Calculated properties

GaAs (F-43m) with Te on 6.25% of the As sites (1.4×10²¹ cm⁻³), periodic array of neutral dopants, at the undoped r2SCAN lattice, no spin-orbit coupling by TASK on r²SCAN geometries (remark: the same calculation in HSE06 missed its lab check; the sampled k-points may miss some valleys) → Fermi level relative to the valence band maximum 2.344 eV, optical band gap widening 0.900 eV, electron Drude effective mass 0.239 m0, unscreened free-carrier plasma energy 2.81 eV
InGaZnO₄:Ti (R3m, 11.1% substitution on the Ga site, [Ti] = 1.4×10²¹ cm⁻³), gallium and zinc occupying different crystal layers, neutral dopant superlattice, r2SCAN cell parameters of the undoped host, SOC excluded by TASK on r²SCAN geometries (remark: the same calculation in HSE06 missed its lab check; the band is ill-defined, so it's taken as rigid; dopant states pin the Fermi level, so the carrier count is an estimate) → Fermi level relative to the valence band maximum 3.900 eV, optical band gap widening 1.235 eV
P-doped SiGe (F-43m, 6.25% of Si sites substituted, 1.5×10²¹ cm⁻³), ordered alloy phase, periodic dopants in the neutral charge state, undoped r2SCAN lattice vectors, spin-orbit effects omitted by r2SCAN (remark: the same calculation in HSE06 missed its lab check; the sampled k-points may miss some valleys) → Fermi level relative to the valence band maximum 1.115 eV, electron Drude effective mass 0.406 m0, unscreened free-carrier plasma energy 2.23 eV
P-doped SiGe (F-43m, 3.7×10²⁰ cm⁻³, 1.56% of Si sites substituted), ordered alloy phase, periodic dopants in the neutral charge state, undoped r2SCAN lattice vectors, spin-orbit effects omitted by TASK on r²SCAN geometries (remark: the same calculation in HSE06 missed its lab check) → Fermi level relative to the valence band maximum 1.217 eV, electron Drude effective mass 0.337 m0, unscreened free-carrier plasma energy 1.22 eV
Bi-substituted Si₃Ge (P-4m2, 6.25% of Ge atoms replaced, dopant density 7.5×10²⁰ cm⁻³), ordered alloy phase, periodic dopants in the neutral charge state, undoped r2SCAN lattice vectors, spin-orbit effects omitted by r2SCAN (remark: the same calculation in HSE06 missed its lab check; the sampled k-points may miss some valleys) → Fermi level relative to the valence band maximum 0.899 eV, electron Drude effective mass 0.440 m0, unscreened free-carrier plasma energy 1.54 eV
GaN (P63mc) at a doping level of 1.2×10²¹ cm⁻³ (2.78% substitution of N by O), neutral dopants on a regular lattice, r2SCAN cell of the dopant-free crystal, SOC off by TASK on r²SCAN geometries (remark: the same calculation in HSE06 missed its lab check) → Fermi level relative to the valence band maximum 4.123 eV, optical band gap widening 1.328 eV, electron Drude effective mass 0.449 m0, unscreened free-carrier plasma energy 1.94 eV
ZnO (P63mc) at a doping level of 1.2×10²¹ cm⁻³ (2.78% substitution of Zn by Ti), neutral dopants on a regular lattice, r2SCAN cell of the dopant-free crystal, SOC off by r2SCAN (remark: the same calculation in HSE06 missed its lab check) → Fermi level relative to the valence band maximum 2.819 eV, optical band gap widening 1.800 eV, electron Drude effective mass 0.591 m0, unscreened free-carrier plasma energy 2.34 eV
InAs (F-43m) with Si on 3.7% of the In sites (6.6×10²⁰ cm⁻³), periodic array of neutral dopants, at the undoped r2SCAN+rVV10 lattice, no spin-orbit coupling by HSE06 on r²SCAN geometries (remark: this method missed its lab check; the Fermi level is uncertain; the sampled k-points may miss some valleys) → Fermi level relative to the valence band maximum 1.670 eV, optical band gap widening 1.398 eV
Sb-doped SiGe (F-43m, 7.3×10²⁰ cm⁻³, 3.12% of Ge sites substituted), ordered alloy phase, periodic dopants in the neutral charge state, undoped r2SCAN lattice vectors, spin-orbit effects omitted by HSE06 on r²SCAN geometries (remark: this method missed its lab check) → Fermi level relative to the valence band maximum 1.298 eV, electron Drude effective mass 0.357 m0, unscreened free-carrier plasma energy 1.68 eV
GaN (P63mc) at a doping level of 1.2×10²¹ cm⁻³ (2.78% substitution of Ga by Ge), neutral dopants on a regular lattice, r2SCAN cell of the dopant-free crystal, SOC off by LAK on r²SCAN geometries (remark: the same calculation in HSE06 missed its lab check) → Fermi level relative to the valence band maximum 3.925 eV, optical band gap widening 1.409 eV, electron Drude effective mass 0.460 m0, unscreened free-carrier plasma energy 1.91 eV
aluminum-doped P6₃mc ZnO with 2.08% substitution on the zinc sublattice (8.8×10²⁰ dopant atoms/cm³), neutral dopants on a regular lattice, r2SCAN cell of the dopant-free crystal, SOC off by LAK on r²SCAN geometries (remark: the same calculation in HSE06 missed its lab check) → Fermi level relative to the valence band maximum 2.483 eV, optical band gap widening 1.136 eV, electron Drude effective mass 0.439 m0, unscreened free-carrier plasma energy 1.66 eV
β-Ga2O3 (C2/m) with F on 5.56% of the O sites (3.2×10²¹ cm⁻³), periodic array of neutral dopants, site beside 3 Ga (1 of them tetrahedral), at the undoped r2SCAN lattice, site symmetry m, no spin-orbit coupling by TASK on r²SCAN geometries (remark: the same calculation in HSE06 missed its lab check; another form is close in energy, and other methods may prefer it) → Fermi level relative to the valence band maximum 5.608 eV, optical band gap widening 1.555 eV, electron Drude effective mass 0.603 m0, unscreened free-carrier plasma energy 2.69 eV
aluminum-doped P6₃mc ZnO with 1.39% substitution on the zinc sublattice (5.9×10²⁰ dopant atoms/cm³), neutral dopants on a regular lattice, r2SCAN cell of the dopant-free crystal, SOC off by TASK on r²SCAN geometries (remark: the same calculation in HSE06 missed its lab check) → Fermi level relative to the valence band maximum 2.837 eV, optical band gap widening 0.863 eV, electron Drude effective mass 0.399 m0, unscreened free-carrier plasma energy 1.43 eV
InP (F-43m) with Se on 3.12% of the P sites (6.1×10²⁰ cm⁻³), periodic array of neutral dopants, at the undoped r2SCAN+rVV10 lattice, no spin-orbit coupling by LAK on r²SCAN geometries (remark: the same calculation in HSE06 missed its lab check; the sampled k-points may miss some valleys) → Fermi level relative to the valence band maximum 2.410 eV, optical band gap widening 0.884 eV, electron Drude effective mass 0.299 m0, unscreened free-carrier plasma energy 1.68 eV
crystalline silicon (Fd-3m) doped to 1.5×10²¹ cm⁻³ with substitutional antimony (3.12 atomic percent), neutral dopants on a regular lattice, r2SCAN cell of the dopant-free crystal, SOC off by TASK on r²SCAN geometries (remark: the same calculation in HSE06 missed its lab check) → Fermi level relative to the valence band maximum 1.348 eV, electron Drude effective mass 0.356 m0, unscreened free-carrier plasma energy 2.45 eV
InGaZnO₄:Si (R3m, 11.1% substitution on the In site, [Si] = 1.4×10²¹ cm⁻³), gallium and zinc occupying different crystal layers, neutral dopant superlattice, r2SCAN cell parameters of the undoped host, SOC excluded by LAK on r²SCAN geometries (remark: the same calculation in HSE06 missed its lab check) → Fermi level relative to the valence band maximum 3.147 eV, optical band gap widening 1.180 eV, electron Drude effective mass 0.475 m0, unscreened free-carrier plasma energy 1.99 eV
ZnO (P63mc) with H on 2.78% of the O sites (1.2×10²¹ cm⁻³), periodic array of neutral dopants, at the undoped r2SCAN lattice, site symmetry 3m, no spin-orbit coupling by HSE06 on r²SCAN geometries (remark: this method missed its lab check; another form is close in energy, and other methods may prefer it) → Fermi level relative to the valence band maximum 3.608 eV, optical band gap widening 1.239 eV, electron Drude effective mass 0.507 m0, unscreened free-carrier plasma energy 1.79 eV
crystalline germanium (Fd-3m) doped to 1.4×10²¹ cm⁻³ with substitutional bismuth (3.12 atomic percent), regularly spaced neutral dopants, constrained to the pristine r2SCAN cell, no SO coupling, CBM assigned to the L point by HSE06 on r²SCAN geometries (remark: this method missed its lab check; the Fermi level is uncertain; the sampled k-points may miss some valleys) → Fermi level relative to the valence band maximum 1.139 eV, optical band gap widening 0.483 eV
β-Ga₂O₃:Zr (C2/m) with [Zr] = 1.6×10²¹ cm⁻³ (4.17% of the Ga sites), charge-neutral periodic doping, site bonded to 6 oxygen atoms, cell fixed to the undoped r2SCAN lattice, dopant site symmetry m, no spin-orbit interaction by r2SCAN (remark: the same calculation in HSE06 missed its lab check) → Fermi level relative to the valence band maximum 4.407 eV, optical band gap widening 1.455 eV, electron Drude effective mass 0.492 m0, unscreened free-carrier plasma energy 2.11 eV
P42/mnm phase of SnO₂ containing 1.1×10²¹ bromine atoms per cm³ in place of 2.08% of its oxygen atoms, periodic array of neutral dopants, at the undoped r2SCAN lattice, site symmetry m, no spin-orbit coupling by LAK on r²SCAN geometries (remark: the same calculation in HSE06 missed its lab check; another form is close in energy, and other methods may prefer it) → Fermi level relative to the valence band maximum 3.469 eV, optical band gap widening 1.467 eV, electron Drude effective mass 0.409 m0, unscreened free-carrier plasma energy 1.97 eV
InGaZnO₄:Zr (R3m, 25% substitution on the Ga site, [Zr] = 3.1×10²¹ cm⁻³), gallium and zinc occupying different crystal layers, neutral dopant superlattice, r2SCAN cell parameters of the undoped host, SOC excluded by TASK on r²SCAN geometries (remark: the same calculation in HSE06 missed its lab check; the Fermi level is uncertain) → Fermi level relative to the valence band maximum 4.643 eV, optical band gap widening 1.981 eV
phosphorus-doped Si₃Ge (space group P-4m2) at a dopant concentration of 1.5×10²¹ cm⁻³ (4.17% of the silicon sites), ordered alloy, periodic array of neutral dopants, site beside 4 Si, at the undoped r2SCAN lattice, site symmetry -42m, no spin-orbit coupling by r2SCAN (remark: the same calculation in HSE06 missed its lab check; another form is close in energy, and other methods may prefer it; the sampled k-points may miss some valleys) → Fermi level relative to the valence band maximum 1.113 eV, electron Drude effective mass 0.477 m0, unscreened free-carrier plasma energy 2.09 eV
β-Ga₂O₃:Ta (C2/m) with [Ta] = 3.2×10²¹ cm⁻³ (8.33% of the Ga sites), neutral impurity under periodic boundary conditions, site surrounded by 6 O, cell held at the undoped r2SCAN lattice, without spin-orbit coupling by r2SCAN (remark: the same calculation in HSE06 missed its lab check; the band is ill-defined, so it's taken as rigid; dopant states pin the Fermi level, so the carrier count is an estimate) → Fermi level relative to the valence band maximum 4.736 eV, optical band gap widening 1.777 eV
ZnO (P63mc) at a doping level of 1.2×10²¹ cm⁻³ (2.78% substitution of Zn by Sb), periodic dopant array, charge state q = 0, cell fixed to the undoped r2SCAN lattice, local symmetry 3m, no SOC by HSE06 on r²SCAN geometries (remark: this method missed its lab check; another form is close in energy, and other methods may prefer it) → Fermi level relative to the valence band maximum 3.617 eV, optical band gap widening 1.248 eV, electron Drude effective mass 0.507 m0, unscreened free-carrier plasma energy 1.79 eV
Sb-doped SiGe (F-43m, 8.7×10²⁰ cm⁻³, 3.7% of Si sites substituted), ordered alloy phase, periodic dopants in the neutral charge state, undoped r2SCAN lattice vectors, spin-orbit effects omitted by HSE06 on r²SCAN geometries (remark: this method missed its lab check) → Fermi level relative to the valence band maximum 1.328 eV, electron Drude effective mass 0.364 m0, unscreened free-carrier plasma energy 1.81 eV
Bi-doped 3C-SiC (F-43m) with 3.12% of the Si sites substituted (1.5×10²¹ cm⁻³), neutral dopants on a regular lattice, r2SCAN cell of the dopant-free crystal, SOC off by LAK on r²SCAN geometries (remark: the same calculation in HSE06 missed its lab check) → Fermi level relative to the valence band maximum 2.714 eV, electron Drude effective mass 0.384 m0, unscreened free-carrier plasma energy 2.33 eV
Te-doped InP (F-43m, 7.3×10²⁰ cm⁻³, 3.7% of P sites substituted), neutral dopant repeated periodically, cell clamped at the dopant-free r2SCAN+rVV10 lattice, SO coupling ignored by LAK on r²SCAN geometries (remark: the same calculation in HSE06 missed its lab check; the sampled k-points may miss some valleys) → Fermi level relative to the valence band maximum 2.424 eV, optical band gap widening 0.910 eV, electron Drude effective mass 0.300 m0, unscreened free-carrier plasma energy 1.83 eV
N-doped 3C-SiC (F-43m) with 3.12% of the C sites substituted (1.5×10²¹ cm⁻³), neutral dopants on a regular lattice, r2SCAN cell of the dopant-free crystal, SOC off by LAK on r²SCAN geometries (remark: the same calculation in HSE06 missed its lab check) → Fermi level relative to the valence band maximum 2.719 eV, electron Drude effective mass 0.379 m0, unscreened free-carrier plasma energy 2.35 eV
heavily doped Ge (Fd-3m) with Sb substituting for 1.56% of the host atoms (6.8×10²⁰ cm⁻³), regularly spaced neutral dopants, constrained to the pristine r2SCAN cell, no SO coupling, CBM assigned to the L point by HSE06 on r²SCAN geometries (remark: this method missed its lab check; the sampled k-points may miss some valleys) → Fermi level relative to the valence band maximum 1.117 eV, optical band gap widening 0.443 eV, electron Drude effective mass 0.166 m0, unscreened free-carrier plasma energy 2.38 eV
β-Ga₂O₃:Nb (C2/m) with [Nb] = 3.2×10²¹ cm⁻³ (8.33% of the Ga sites), charge-neutral periodic doping, site bonded to 6 oxygen atoms, cell fixed to the undoped r2SCAN lattice, dopant site symmetry m, no spin-orbit interaction by TASK on r²SCAN geometries (remark: the same calculation in HSE06 missed its lab check; dopant states pin the Fermi level, so the carrier count is an estimate) → Fermi level relative to the valence band maximum 4.606 eV, optical band gap widening 0.550 eV
SnO2 (P42/mnm) with W on 3.12% of the Sn sites (8.6×10²⁰ cm⁻³), periodic array of neutral dopants, at the undoped r2SCAN lattice, no spin-orbit coupling by LAK on r²SCAN geometries (remark: the same calculation in HSE06 missed its lab check; the Fermi level is uncertain) → Fermi level relative to the valence band maximum 3.304 eV, optical band gap widening 1.276 eV
phosphorus-doped 3C-SiC (F-43m) with [P_Si] = 7.6×10²⁰ cm⁻³ (1.56% of that sublattice), neutral dopants on a regular lattice, r2SCAN cell of the dopant-free crystal, SOC off by TASK on r²SCAN geometries (remark: the same calculation in HSE06 missed its lab check) → Fermi level relative to the valence band maximum 2.403 eV, electron Drude effective mass 0.324 m0, unscreened free-carrier plasma energy 1.79 eV